First-principles data

According to r2SCAN, diiridium trioxide in R-3c has a density of 13.06 g/cm³ and a cohesive energy of 5.03 eV/atom.
According to r2SCAN, La3Fe2Si2Se in I4/mmm has a density of 5.85 g/cm³, an energy above competing phases of 115 meV/atom, a cohesive energy of 5.00 eV/atom and a states at Fermi level of 0.80 per eV per atom.
In experiments on IrTe2 (P-3m1), the density is 10.3 g/cm³ (X-ray density). At the r2SCAN level, CdI2-type iridium ditelluride shows a density of 9.88 g/cm³, an energy above competing phases of 37 meV/atom, a cohesive energy of 4.20 eV/atom and a states at Fermi level of 0.60 per eV per atom.
At the PBE level, ThCr2Si2-type Rh2BaAs2 shows a density of 7.55 g/cm³, an energy above competing phases of -118 meV/atom, a cohesive energy of 4.68 eV/atom and a states at Fermi level of 0.70 per eV per atom.